{"formula": "AgCu2SbTe4", "sg": "I-42m", "case": "(213) surface", "xc": "r2SCAN+rVV10", "surface energy [J/m²]": 0.5}
{"formula": "Zr4Zn2O (zirconium zinc oxide)", "sg": "C2/m", "xc": "r²SCAN", "formation energy [eV per atom]": -1.0}
{"formula": "Na2CdCl4", "sg": "Pbam", "xc": "r²SCAN", "bulk modulus [GPa]": 29}
{"formula": "AgMg2AlSe4 (silver magnesium aluminum selenide)", "sg": "I-42m", "xc": "r²SCAN", "formation energy [eV per atom]": -1.1}